Simulation summary

SrAg3Ga (I4mm, tetragonal) was studied in r²SCAN+SOC, where its energy of formation equals -0.2 eV per atom.

Within optB86b-vdW, VSiW (I4mm, tetragonal) is found to have an energy of formation of -0.2 eV per atom.

Sr2RhGa (R3m, rhombohedral) was studied in GAM, where its energy of formation equals -0.2 eV per atom.

MoPt2Cu (P4/mmm, tetragonal) was studied in AM05 (remark: doubtful: it includes the strain energy of another functional's geometry), where its energy of formation equals -0.3 eV per atom.

Mo3WTe8 (P-6m2) was studied in r²SCAN+rVV10, where its energy of formation equals -0.2 eV per atom.

HfSe2Br2 (P-1) was studied in vdW-DF-cx (remark: doubtful: it includes the strain energy of another functional's geometry), where its energy of formation equals -1.2 eV per atom.

PdAgO2 (Pmna) was studied in DFT-PBEsol (remark: doubtful), where its energy of formation equals -0.3 eV per atom.

Within DFT-HSE06, Ti3IrRhIn3 (P-6, hexagonal) is found to have an energy of formation of -0.6 eV per atom.

NbCuZn (P-6m2, hexagonal) was studied in DFT-HSE06, where its energy of formation equals 0.1 eV per atom.

TlAl3P4 (P3m1, trigonal) was studied in rSCAN (remark: doubtful: it includes the strain energy of another functional's geometry), where its energy of formation equals -0.5 eV per atom.

BaRh2Ga3 (P6/mmm, hexagonal) was studied in DFT-PBEsol, where its energy of formation equals -0.5 eV per atom.

NbVB4 (Pmma) (2 + 2 superlattice) was studied in MS2, where its energy of formation equals -0.7 eV per atom.

Within MS0, Pb3Hg2ZnS6 (P3m1, trigonal) is found to have an energy of formation of -0.3 eV per atom.

Sr2AgGa3 (Pmm2) was studied in PET-OMAD-S (machine-learned potential), where its energy of formation equals -0.4 eV per atom.

Ni2AuSn (Cmcm, orthorhombic) was studied in DFT (LDA) (remark: doubtful: it includes the strain energy of another functional's geometry), where its energy of formation equals -0.2 eV per atom.

Within DFT-HSE06, AlIn3AsSb3 (Cm, monoclinic) is found to have an energy of formation of -0.3 eV per atom.

Within r²SCAN+rVV10+SOC, CaPdGa6 (P4/mmm) is found to have an energy of formation of -0.5 eV per atom.

HfPt2 (I4/mmm) was studied in RPA@r²SCAN, where its energy of formation equals -1.1 eV per atom.

TiIrRhCd (F-43m, cubic) was studied in RPA@r²SCAN, where its energy of formation equals -0.5 eV per atom.

Within optB86b-vdW, Cs2Cd2SSe2 (C2/m) (remark: doubtful: it includes the strain energy of another functional's geometry) is found to have an energy of formation of -1.0 eV per atom.

Within optB88-vdW, VGe2 (I4/mmm, tetragonal) is found to have an energy of formation of 0.0 eV per atom.

ZnTl2SnAs4 (I-42m, tetragonal) was studied in PET-OMat-S (machine-learned potential), where its energy of formation equals 0.0 eV per atom.

Sr2HgO3 (R-3m) was studied in DFT-PBEsol, where its energy of formation equals -2.1 eV per atom.

Within optB88-vdW, Al2B3As3Sb2 (Imm2, orthorhombic) (remark: doubtful: it includes the strain energy of another functional's geometry) is found to have an energy of formation of 0.2 eV per atom.